{"formula": "Cr2.5W2.5Si3", "sg": "I4/mcm", "case": "configurationally random alloy", "xc": "r2SCAN", "mean absolute spin magnetic moment within W atomic spheres [Bohr magnetons]": 0.06, "mean absolute spin magnetic moment within Cr atomic spheres [Bohr magnetons]": 1.79}
{"formula": "(CoxCr1−x)2B (x = 0.25)", "sg": "I4/mcm", "case": "configurationally random alloy", "xc": "r2SCAN", "mean absolute spin magnetic moment within Cr atomic spheres [Bohr magnetons]": 1.05, "mean absolute spin magnetic moment within Co atomic spheres [Bohr magnetons]": 1.09}
{"formula": "Nb1.75Fe0.25O5", "sg": "C2/c", "case": "random alloy", "xc": "r2SCAN", "mean absolute spin magnetic moment within Fe atomic spheres [Bohr magnetons]": 1.94}
{"formula": "Zn(VxAl1−x)2O4 (x = 0.625)", "sg": "I4_1/a", "case": "configurationally random alloy", "xc": "r²SCAN+U", "mean absolute spin magnetic moment within V atomic spheres [Bohr magnetons]": 1.50}
{"formula": "W1−xFex (x = 0.5)", "sg": "Im-3m", "case": "configurationally random alloy", "xc": "r2SCAN", "mean absolute spin magnetic moment within W atomic spheres [Bohr magnetons]": 0.11, "mean absolute spin magnetic moment within Fe atomic spheres [Bohr magnetons]": 2.58}
{"formula": "Gd0.75La1.25CuO4", "sg": "I4/mmm", "case": "random alloy", "xc": "r2SCAN", "mean absolute spin magnetic moment within Gd atomic spheres [Bohr magnetons]": 6.85, "mean absolute spin magnetic moment within Cu atomic spheres [Bohr magnetons]": 0.48}
{"formula": "PbxRh1−xO2 (x = 0.25)", "sg": "P4_2/mnm", "case": "configurationally random alloy", "xc": "r2SCAN", "mean absolute spin magnetic moment within Rh atomic spheres [Bohr magnetons]": 0.44, "mean absolute spin magnetic moment within O atomic spheres [Bohr magnetons]": 0.14}
{"formula": "GexFe1−xSe2 (x = 0.625)", "sg": "I-42d", "case": "configurationally random alloy", "xc": "r²SCAN+rVV10", "mean absolute spin magnetic moment within Fe atomic spheres [Bohr magnetons]": 3.13}
{"formula": "VxRh1−xO2 (x = 0.25)", "sg": "Pmma", "case": "configurationally random alloy", "xc": "r²SCAN+U", "mean absolute spin magnetic moment within Rh atomic spheres [Bohr magnetons]": 0.22, "mean absolute spin magnetic moment within V atomic spheres [Bohr magnetons]": 0.57, "mean absolute spin magnetic moment within O atomic spheres [Bohr magnetons]": 0.06}
{"formula": "GdTixAl1−xO3 (x = 0.125)", "sg": "Pnma", "case": "configurationally random alloy", "xc": "r²SCAN+U", "mean absolute spin magnetic moment within Gd atomic spheres [Bohr magnetons]": 6.86, "mean absolute spin magnetic moment within Ti atomic spheres [Bohr magnetons]": 0.63}
{"formula": "Ca3GeO0.25N0.75", "sg": "Pm-3m", "case": "configurationally random alloy", "xc": "r2SCAN", "mean absolute spin magnetic moment within Ge atomic spheres [Bohr magnetons]": 0.09}
{"formula": "Al3.5Fe0.5C3", "sg": "R-3m", "case": "configurationally random alloy", "xc": "r2SCAN", "mean absolute spin magnetic moment within Fe atomic spheres [Bohr magnetons]": 3.09}